First-principles data

[HISS] monoclinic gallium(III) oxide, gold atom occupying a gallium lattice site (Au_Ga), on the Ga site with 6 O neighbours at a mean 2.00 Å, net spin 1 μB at charge +1 and 0 μB at charge 0 (remark: the host also self-traps holes; such barriers missed their lab check, and real ones can be far lower): classical barrier to hole trapping by the defect in charge state 0, from configuration-coordinate curves = 0.44 eV, Marcus hole-capture barrier, q = 0 = 0.25 eV
[HSE06] diamond cubic silicon [Fd-3m], substitutional oxygen (O_Si), net spin 1 μB at charge +1 and 0 μB at charge 0 (remark: it has rearranged away from the named sites; a lower electronic state was found; one vibration describes it poorly; such barriers missed their lab check, and real ones can be far lower): classical barrier to hole trapping by the defect in charge state 0, from configuration-coordinate curves = 0.11 eV
[DD-r²SCAN] HfZrO4 (HZO) [Pc], silicon atom occupying a hafnium lattice site paired with an oxygen vacancy (Si_Hf–V_O), on the O site with 2 Hf + 1 Zr neighbours at a mean 2.11 Å, net spin 1 μB at charge +1 and 0 μB at charge 0, in a metastable form at charge +1 (remark: it has rearranged away from the named sites; one charge is never the lowest (negative U); the host also self-traps holes; such barriers missed their lab check, and real ones can be far lower): classical barrier to hole trapping by the defect in charge state 0, from configuration-coordinate curves = 0.72 eV, Marcus hole-capture barrier, q = 0 = 0.49 eV
[r2SCAN] monoclinic hafnia, aluminum atom occupying a hafnium lattice site paired with an oxygen vacancy (Al_Hf–V_O), on the O site with 3 Hf neighbours at a mean 2.08 Å, net spin 0 μB at charge +1 and 1 μB at charge 0 (remark: the host also self-traps holes; such barriers missed their lab check, and real ones can be far lower): classical barrier to hole trapping by the defect in charge state 0, from configuration-coordinate curves = 1.39 eV, Marcus hole-capture barrier, q = 0 = 1.27 eV